Simulation summary

| Compound | Case | Theory | Wiberg bond order from Ni to the ligand's sulfuryl O | Lowest Wiberg bond order from Ni to water | Highest Wiberg bond order from Ni to water |
|---|---|---|---|---|---|
| [Ni(SO₄)(H₂O)₅] species in an aqueous medium | octahedral, triplet, ligand bound by 1 sulfuryl O; ligand, in any protonation state: sulfate | ωB97M-V/SMD//B3LYP-D4 with no outer waters | 0.20 | 0.15 | 0.17 |